According to HSE06-D3(BJ), the band of the Si-O stretch of O bonded to Hf and Si (mixed with the Hf-O stretch of O bonded to Hf and Si; one mode per cell) at the reacting site before the step O-HfBr3* + NH3 → O-HfBr2(NH2)* + HBr (earlier: HfBr4 binds at O-H and loses Br as HBr) on SiO2(101) (α-cristobalite, 4.9 single silanols/nm²) (1.6 nm² surface cell) (remark: such values missed their lab check in r2SCAN+rVV10) has a harmonic wavenumber of 1034 cm-1.